Q: What does RPBE on r2SCAN geometries give for Ge impurity in cubic Ru1 Si1 (space group Pm-3m) (chemical-potential range limited by precipitation of the pure elements or by vacancies forming spontaneously, without other compounds as competing phases) (remark: the same calculation in r2SCAN missed its lab check)?
A: The Q (V_Si mechanism, equilibrium, Ru-rich, from the most stable site) is 1.71 eV and the activation energy for Si-vacancy-mediated diffusion at equilibrium under Si-rich conditions, referenced to the most stable site is 2.18 eV.

Q: What does RPBE on r2SCAN geometries give for dissolved In in IrSi (space group Pnma) (rich limits set by the pure elements or spontaneous vacancies, ignoring other compounds) (remark: the same calculation in r2SCAN missed its lab check; this route is in doubt)?
A: The Q (V_Si mechanism, equilibrium, Ir-rich, from the most stable site) is 2.87 eV and the activation energy for Si-vacancy-mediated diffusion at equilibrium under Si-rich conditions, referenced to the most stable site is 5.67 eV.

Q: What does RPBE on r2SCAN geometries give for Ga impurity in tetragonal Mo1 Si2 (space group I4/mmm) (chemical-potential range limited by precipitation of the pure elements or by vacancies forming spontaneously, without other compounds as competing phases) (remark: the same calculation in r2SCAN missed its lab check; may not be converged with the cell's size; this route is in doubt)?
A: The Q (V_Si mechanism, equilibrium, Mo-rich, from the most stable site) is 2.14 eV and the activation energy for Si-vacancy-mediated diffusion at equilibrium under Si-rich conditions, referenced to the most stable site is 2.83 eV.

Task: estimate the PBEsol on r2SCAN geometries result for Ca impurity in cubic Co1 Si2 (space group Fm-3m) (chemical-potential range limited by precipitation of the pure elements or by vacancies forming spontaneously, without other compounds as competing phases) (remark: the same calculation in r2SCAN missed its lab check; this route is in doubt).
Answer: Q (V_Si mechanism, equilibrium, Co-rich, from the most stable site) 1.86 eV and activation energy for Si-vacancy-mediated diffusion at equilibrium under Si-rich conditions, referenced to the most stable site 2.73 eV